{"compound": "Mn2PtAuSb2", "space_group": "R3m", "system": "197Au nuclear gamma resonance (NGR) spectrum", "method": "DFT-r2SCAN", "nuclear quadrupole splitting of Au [mm/s]": -0.03, "Vzz at the Au nucleus [×10²¹ V/m²]": -0.31, "EFG asymmetry parameter η at the Au site": 0.00}
{"compound": "Cr3TeO8", "space_group": "P63mc", "method": "r2SCAN+U shifted to the HSE06 gap", "refractive index at 589 nm": 1.55}
{"compound": "Li2PaSnSe4", "space_group": "P2/m", "system": "119Sn nuclear gamma resonance (NGR) spectrum", "method": "DFT-r2SCAN", "tin isomer shift referenced to SnO2 or CaSnO3 [mm/s]": 3.95, "nuclear quadrupole splitting of Sn [mm/s]": -0.22, "Vzz at the Sn nucleus [×10²¹ V/m²]": 2.57, "EFG asymmetry parameter η at the Sn site": 0.31}
{"compound": "BaZn2(AsO4)2", "space_group": "P21/c", "system": "Zn on Ba's site, in the growth that favours it most", "method": "r2SCAN with HSE06 band edges", "ΔEf(q = +1) with the Fermi energy at the VBM [eV]": 0.22}